At the PBEsol level, Y₂SiMoO₈ (I-4) shows an average volume per atom of 11.4 Å³ per atom. At the HSE06 level, TaVSi2As2 (P4mm) shows an enthalpy of formation of -0.57 eV atom⁻¹. At the HISS level, GdCoPbSi₂ (Fmm2) shows a density of states within about 0.4 eV of the Fermi energy of 0.261 states/eV per atom, a near-EF spin polarization of 4.58 % and a highest spin magnetic moment among all atomic sites of 7.130 μ_B. At the HSE06 level, La₄Ni₃PtO₁₀ (P-1) (under biaxial strain of -1% in the (001) plane) shows a computed band gap Eg of 2.80 eV. According to r2SCAN, Zr₃Nb₂C₄ (C2/m) has a ρ_calc of 6.842 g/cm^3, an average nearest-neighbor distance ⟨dNN⟩ of 2.227 angstrom, a lattice parameter a of 10.96 angstrom, a unit-cell parameter b of 3.293 angstrom, a lattice parameter c of 8.047 angstrom and an angle between the a and c axes of the conventional cell of 122.0 degrees. At the LDA level, C₇H₅IO₂ (P2₁) (remark: doubtful: it includes the strain energy of another functional's geometry) shows an enthalpy of formation of -0.25 eV atom⁻¹. According to PBEsol, Zr₃As (I-4) (fixed Zr₃Sb cell) has a density of states within about 0.4 eV of the Fermi energy of 0.913 states/eV per atom. At the PBEsol level, ZnBe₂S₃ (Cc) shows a CBM effective mass of 0.39 m0. According to LDA, AgHgF₃ (Pm-3m) has an average volume per atom of 16.2 Å³ per atom. According to LDA, BaInP (P6₃/mmc) has a lowest zone-center optical phonon frequency (negative if imaginary) of -67.33 cm^-1. At the TASK level, Be₂Zn₃S₅ (R3m) (at 2.5 gigapascals) shows a computed direct band gap of 4.604 eV. According to PET-OMat-S (machine-learned potential), Cs₂CrBr₆ (Fm-3m) (uniaxial [110] strain of +3%) has an average volume per atom of 37.1 Å³ per atom. At the HSE06@PBE level, ordered InTa₀.₅Nb₀.₅O₄ (P2) shows a computed band gap Eg of 5.27 eV. According to HSE06, Sc₃Ir₂Mg₃ (P-62m) has a lowest zone-center optical phonon frequency (negative if imaginary) of 75.99 cm^-1. At the PBEsol level, BeHgPbSe₄ (Ama2) shows an enthalpy of formation of -0.25 eV atom⁻¹. According to BLYP, CsKInBi (R3m) has a CBM effective mass of 0.49 m0. At the LDA level, CaN₆ (Fddd) (under biaxial strain of -3.6% in the (100) plane) (remark: doubtful) shows a directionally averaged hole effective mass (harmonic mean) of 3.972 m0. According to GW (G0W0@r²SCAN), ordered MgTe₀.₂Se₀.₈ (Immm) (under biaxial strain of +2% in the (100) plane, other dimensions fixed) has a computed direct band gap of 1.937 eV. According to PBEsol, Rb2K2SnBi2 (R-3m) has a density of states within about 0.2 eV of the Fermi energy of 1.015 states/eV per atom. At the rVV10 level, GeH3Cl (Cmc21) (on the lattice of SiH3Cl) shows a CBM effective mass of 0.49 m0. At the optPBE-vdW level, Fe2CoMn3 (P2/m) (remark: not the ground state; doubtful) shows an average volume per atom of 10.5 Å³ per atom. At the WC level, ordered ZnS₀.₂₅Se₀.₅Te₀.₂₅ (Pmm2) (at 4 gigapascals) shows a computed band gap Eg of 1.16 eV. According to LDA, Rb₂Sn₂O₃ (R-3m) (under +1.2% shear between [1-100] and [0001]) has a computed direct band gap of 0.945 eV. At the r2SCAN level, PuGe₃ (P4/mmm) shows a density of states within about 0.4 eV of the Fermi energy of 0.965 states/eV per atom and a highest spin magnetic moment among all atomic sites of 5.090 μ_B.